* Ga₂SiO₅ [P-1]: DFT (r2SCAN) net magnetic moment μ 0.00 μ_B/atom
* Nd3TiSb5 [P63/mcm]: r2SCAN+rVV10 (remark: 4f moments left out) net magnetic moment μ 0.00 μ_B/atom
* NaSrI3 [R-3]: DFT (r2SCAN) net magnetic moment μ 0.00 μ_B/atom
* Ca₂NiMoO₆ [P2₁/c]: r2SCAN+U net magnetic moment μ 0.00 μ_B/atom
* MgMn₃O₄ [P-43m]: r2SCAN+U net magnetic moment μ 0.00 μ_B/atom
* Mn2GeTaSe6 [P3]: r2SCAN+rVV10 (remark: the magnetic order is undecided) net magnetic moment μ 0.45 μ_B/atom
* LiVO₂ [Fd-3m]: DFT (r2SCAN) (remark: the magnetic order is undecided) net magnetic moment μ 0.00 μ_B/atom
* HfFe₃Ag₂As₄ [P4/nmm]: r2SCAN+rVV10 (remark: the magnetic order is undecided) net magnetic moment μ 0.00 μ_B/atom
* CaRuSb₂Te₆ [Pmc2₁]: DFT (r2SCAN) net magnetic moment μ 0.00 μ_B/atom
* Sr₅GeAs₂ [Pbam]: DFT (r2SCAN) net magnetic moment μ 0.00 μ_B/atom
* SrCaAgF₅ [Pmmn]: DFT (r2SCAN) net magnetic moment μ 0.00 μ_B/atom
* hollandite-type manganese(IV) oxide: r2SCANh net magnetic moment μ 0.00 μ_B/atom
* Sr₂Nb₂O₅ [P4/mmm]: DFT (r2SCAN) net magnetic moment μ 0.00 μ_B/atom
* Zn₂ZrS₄ [Pnnm]: r2SCAN+rVV10 net magnetic moment μ 0.00 μ_B/atom
* NiSnTe₃ [C2/m]: r2SCAN+rVV10 net magnetic moment μ 0.00 μ_B/atom
* Li₆Ni₂CuN₃ [R-3]: DFT-PBEsol net magnetic moment μ 0.00 μ_B/atom
* BiGaO₂(CO₃) [P2₁/c]: r2SCAN+rVV10 net magnetic moment μ 0.00 μ_B/atom
* FeSi3 [P2/m]: DFT (r2SCAN) net magnetic moment μ 0.00 μ_B/atom
* Mo7Se20 [P3]: r2SCAN+rVV10 net magnetic moment μ 0.00 μ_B/atom
* Ti3S4F [P1]: r2SCAN+rVV10 net magnetic moment μ 0.02 μ_B/atom
* In2MoO6 [P212121]: DFT (r2SCAN) net magnetic moment μ 0.00 μ_B/atom
* NbMn₄Al₈ [I4/mmm]: DFT-PBEsol net magnetic moment μ 0.00 μ_B/atom
* Th₂PaAuAs₂ [P-3m1]: r2SCAN+rVV10 (remark: the magnetic order is undecided) net magnetic moment μ 0.00 μ_B/atom
* NiCo2SnO6 [R-3]: r2SCAN+U+rVV10 net magnetic moment μ 0.00 μ_B/atom
* Sn₂O₄Se [P2₁]: r2SCAN+rVV10 net magnetic moment μ 0.00 μ_B/atom
* HfRu₂Se₆ [Pmn2₁]: r2SCAN+rVV10 net magnetic moment μ 0.00 μ_B/atom
* MoCrB₄ [P3m1]: DFT (r2SCAN) net magnetic moment μ 0.01 μ_B/atom
* BePdF₆ [P2₁/c]: DFT (r2SCAN) net magnetic moment μ 0.00 μ_B/atom
* CsMnTe₂ [I-4m2]: hybrid DFT (HSE06) net magnetic moment μ 1.00 μ_B/atom
* potassium aurate(III) [P2₁/c]: DFT (r2SCAN) net magnetic moment μ 0.00 μ_B/atom
* Co₅Pd₃ [P4/mmm]: DFT (r2SCAN) net magnetic moment μ 1.34 μ_B/atom
* GaCrMoTe₄ [R3m]: r2SCAN+rVV10 (remark: the magnetic order is undecided) net magnetic moment μ 0.43 μ_B/atom